Computed values

compound & space group & system & theory & remark & common logarithm of the vacancy content per matrix atom that puts half of the Cl in Cl–vacancy complexes at 100 °C & common logarithm of the vacancy content per matrix atom that puts half of the Cl in Cl–vacancy complexes at 400 °C & common logarithm of the vacancy content per matrix atom that puts half of the Cl in Cl–vacancy complexes at 800 °C \\
\hline
cubic Ni₃Si & Pm-3m & Cl at a vacancy trap on the Ni sublattice & r²SCAN+rVV10 on rescaled r²SCAN geometries & not checked against measurements; the small cell strains the interstitial, raising its energy & -57.8 & -31.8 & -19.7 \\